Crystal & Space group & Case & Functional & Remark & Result \\
\hline
rock-salt hafnium carbide & - & (001) surface plane, 4.7 Å thick layer & LDA & - & density of states within about 0.2 eV of the Fermi level 0.134 states/eV per atom \\
Sn2Si3Ge5C10 & C2 & - & GFN1-xTB (tight binding) & - & volume 12.2 Å³ per atom \\
MgH$_4$ZnO$_4$ & P2/m, #10 & ultrathin sheet, 1 monolayer & r²SCAN+D3(BJ) & doubtful: it includes the strain energy of another functional's geometry & formation energy -1.54 eV per atom \\
rutile-type rhodium dioxide & - & - & LDA (VWN) & - & density of states within about 0.4 eV of the Fermi level 0.571 states/eV per atom \\
NiFe$_4$ & C2/m, #12 & - & MEAM (force field) & - & lowest optical phonon at the zone centre (negative if imaginary) 128.4 cm⁻¹ \\
Hf$_3$Se$_5$S & - & ultrathin sheet & HSE06 & - & ionization potential 6.26 eV \\
ThCu2Si2 & I4/mmm & (100) surface, 8.2 Å film & r²SCAN+D3(BJ)-ATM & - & work function 4.05 eV \\
B$_3$Sb$_2$As & Imm2, #44 & (100) surface plane, 5.4 Å thick layer & LDA & - & calculated band gap 0.00 eV \\